Computed values

| Crystal | Space group | Theory | Result |
|---|---|---|---|
| AlSiCN | P3m1 | RPA@r2SCAN | formation energy -0.94 eV per atom |
| EuZn | P4/mmm | DFT (r2SCAN) | magnetic moment 0.00 μB per atom |
| BaCoCu₂O₄ | P4/mmm | CHGNet 0.3.0 (machine-learned potential) | lowest optical phonon at the zone centre (negative if imaginary) -192.7 cm⁻¹ |
| CoGa₂Se₄ | I-42m | HISS | magnetic moment 0.00 μB per atom |